Computed values

Task: estimate the PBE0-D3(BJ) result for the gas-phase reaction Co(SiCl3)(CO)4 → Co(CO)4 + SiCl3.
Answer: reactant Co-Si distance to the leaving group 2.268 Å, total bond order to the leaving ligand (Wiberg-Mayer analysis) 0.49, relaxed force constant of the cleaved bond, before cleavage 153 N/m, total Bader charge of the departing ligand in the reactant complex 0.08 e and electronic dissociation energy to unrelaxed fragments 257 kJ/mol